Simulation summary

We ran DFT-r2SCAN on LaO6Sc3 (No. 156) (remark: doubtful: it includes the strain energy of another functional's geometry) and found that its formation enthalpy is -3.65 eV atom⁻¹.

When SnGe2Sb2Se6 (R3m) is calculated with r2SCAN+rVV10, the formation enthalpy is -0.24 eV atom⁻¹.

We ran PET-MAD-S 1.6 (machine-learned potential) on TaNbC2 (R-3m) and found that its formation enthalpy is -0.72 eV atom⁻¹.

When TaSTe (F-43m) is calculated with PET-MAD-S 1.6 (machine-learned potential), the formation enthalpy is -0.80 eV atom⁻¹.

We ran DFT (LDA) on YScGa2N4 (Cm) and found that its formation enthalpy is -1.23 eV atom⁻¹.

When BaO6SrTi2 (No. 123) is calculated with DFT-PBE (remark: doubtful), the formation enthalpy is -3.14 eV atom⁻¹.

When BrSbSr (No. 43) is calculated with PET-MAD-S 1.6 (machine-learned potential), the formation enthalpy is -1.11 eV atom⁻¹.

We ran DFT-PBEsol on Zr4VC5 (R-3m) and found that its formation enthalpy is -0.79 eV atom⁻¹.

When InN6Sc5 (No. 10) is calculated with PET-MAD-S 1.6 (machine-learned potential), the formation enthalpy is -1.84 eV atom⁻¹.

When In3GaTe2Se2 (P3m1) is calculated with SevenNet-l3i5+D3(BJ) (machine-learned potential), the formation enthalpy is -0.35 eV atom⁻¹.

When GdAlPb (Cmcm) is calculated with PBE+U, the formation enthalpy is -0.24 eV atom⁻¹.

We ran r2SCAN+rVV10 on O8SiSnTi2 (No. 47) (remark: doubtful: it includes the strain energy of another functional's geometry) and found that its formation enthalpy is -2.82 eV atom⁻¹.

When NiPd2Sb (No. 51) is calculated with DFT-PBE, the formation enthalpy is -0.26 eV atom⁻¹.

When C3GeSi4 (No. 160) is calculated with DFT (LDA) (remark: doubtful: it includes the strain energy of another functional's geometry), the formation enthalpy is 0.04 eV atom⁻¹.

We ran DFT-PBEsol on Br3Cl3Cs2Tl2 (No. 42) and found that its formation enthalpy is -1.30 eV atom⁻¹.

When B2NP (Cmm2) is calculated with PBE+D3 (remark: doubtful: it includes the strain energy of another functional's geometry), the formation enthalpy is -0.27 eV atom⁻¹.